formula  space group  case  theory  remark  result
amorphous In-Zn oxide (In:Zn = 2:1)  -  Zn atom (bonded to 4 O at 1.90 to 2.19 Å), defect-free, quenched sample 3  HSE06 on r²SCAN geometries  such values missed their lab check; a learned potential made the glass  quadrupole coupling C_Q of ⁶⁷Zn 29.3 MHz
C substituting for Si at the coincidence interface of B20 CoSi(001) with Ta-terminated WC-type TaN(0001)  -  one solute atom per 1.54 nm², matched at 8:21 surface cells, rotated by 0°, TaN strained by -0.5% and -1.5%  RPBE  not checked against measurements; an idealized interface, with no sites tried inside the TaN; the interface was relaxed in a higher electronic state; the solute relaxes over 1 Å off that site  segregation energy from a substitutional site in bulk CoSi (negative if bound) (most stable site) -2.34 eV
(001) face of silicon (2×1 structure, rest of the surface covered with H)  -  band of the Si-H stretch of SiH bonded to three Si (one mode per cell) at the reacting site after the step H2O(g) → OH* + H* (at the two atoms of one dimer (bare Si and bare Ge)), 2.4 nm² cell  rev-vdW-DF2  not checked against measurements; the product may have lower forms  infrared intensity (per cell, field normal to the surface) 22 km/mol
HCHO adsorbed on Ir(111) precovered with 1.9 hfac per nm²  -  1.61 nm² cell, hfac: hexafluoroacetylacetonate  optB88-vdW//rev-vdW-DF2  the same calculation in rev-vdW-DF2 missed its lab check on clean surfaces  adsorption energy (negative if bound) -1.03 eV
orthorhombic HfO2 (Pbcn, nonpolar) doped with 6.25 cation% Y and 3.12 anion% H  -  stress-free, one quasi-random Hf30Y2O62H2 cell  GGA-PBEsol  not checked against measurements  energy relative to the polar Pca21 phase 80.2 meV per formula unit
isolated Na adatom on the bare AlN(10-10) surface  -  -  transition-state theory on PBEsol with r²SCAN+rVV10's prefactor  the same calculation in r2SCAN+rVV10 missed its lab check on barriers; only a scale, as the barrier is under 3 kT  rate per path of hopping in the easiest direction (25 °C) 1.9e+11 s⁻¹; rate per path of hopping in the easiest direction (100 °C) 3.2e+11 s⁻¹; rate per path of hopping in the easiest direction (250 °C) 5.6e+11 s⁻¹; rate per path of hopping in the easiest direction (400 °C) 7.6e+11 s⁻¹
gas-phase ligand-exchange reaction SiHCl3 + Ga(CH3)3 → SiCl3CH3 + GaH(CH3)2  -  -  PBE0-D3(BJ)//ωB97X-D3(BJ)  not checked against measurements  reaction enthalpy at 298 K -31.7 kJ/mol
α-Al2O3  R-3c  Pt interstitial (Pt_{i}), net spin 1 μB at charge +1 and 0 μB at charge 0  HSE  one vibration describes it poorly; such barriers missed their lab check, and real ones can be far lower  Marcus capture barrier (electron capture at charge +1) 0.60 eV; classical capture barrier from the configuration-coordinate curves (hole capture at charge 0) 2.16 eV; Marcus capture barrier (hole capture at charge 0) 0.52 eV